Formula & Case & Method & Remark & Energy relative to AbC AbbA stacking [meV per unit cell] & Vertical distance between the nearest atomic planes of adjacent layers [Å] & Potential step (top vacuum minus bottom vacuum) [mV] \\
\hline
a parallel bilayer of GaSe-type AlS on HfS2 with its upper layer shifted 7/12 of the cell's long diagonal from AbC CaaC stacking & sites lettered from the bottom, anions in capitals, strained to a common lattice, AbC AbbA is at 1/3 & r2SCAN+rVV10 & not checked against measurements & 14.23 & 3.236 & 39.8 \\